DFT results

We ran DD-PBE0 on HSE06 geometries on the vacancy–Si complex (Va_O–Si_Hf) in monoclinic hafnium oxide (P2_1/c) (charge +1, spin 1/2, on the O site with 3 Hf at a mean 2.08 Å, about C1 symmetry, nucleus: Hf with 6 O at 2.02 to 2.24 Å, with the most spin) (remark: hardly checked against measurements for such a metal; this charge is never the stable one; the orbital term is left out, and may be large; the isotropic part lacks core polarization) and found that its ¹⁷⁷Hf Fermi contact hyperfine interaction is 252 MHz and its dipolar ¹⁷⁷Hf hyperfine coupling constant T (A∥ = a_iso + 2T) is 15.5 MHz.
When the vacancy–N complex (Va_O–N_O) in hafnium silicate (HfSiO4) (I4_1/amd) (charge +2, spin 1/2, about Cs symmetry, nucleus: Hf with 6 O at 2.04 to 2.32 Å and 1 N at 2.20 Å, 2.2 Å from the atom with the most spin) is calculated with HSE06 hybrid DFT (remark: the isotropic part lacks core polarization), the ¹⁷⁷Hf Fermi contact hyperfine interaction is -24.4 MHz and the dipolar ¹⁷⁷Hf hyperfine coupling constant T (A∥ = a_iso + 2T) is -1.32 MHz.
When Ti incorporated on the Hf sublattice in ordered Hf0.5Zr0.5O2 (Pc) (polar orthorhombic phase, Hf and Zr in alternate (001) planes, charge -2, spin 1, about C1 symmetry, nucleus: Hf with 7 O at 2.06 to 2.23 Å, 3.46 Å from the atom with the most spin) is calculated with PBEsol on HSE06 geometries (remark: hardly checked against measurements for such a metal; the isotropic part lacks core polarization), the ¹⁷⁷Hf Fermi contact hyperfine interaction is 5.66 MHz and the dipolar ¹⁷⁷Hf hyperfine coupling constant T (A∥ = a_iso + 2T) is -0.26 MHz.